First-principles data

MoCpN(CO) adsorbed on Mo(110)
functional: rev-vdW-DF2
shortest bond from adsorbate Mo to surface Mo: 2.56 Å
shortest bond from adsorbate C to surface Mo: 2.14 Å
shortest bond from adsorbate O to surface Mo: 2.15 Å
shortest bond from adsorbate N to surface Mo: 2.06 Å
longest Mo-C bond length within the adsorbate: 2.37 Å
longest C-C bond length within the adsorbate: 1.43 Å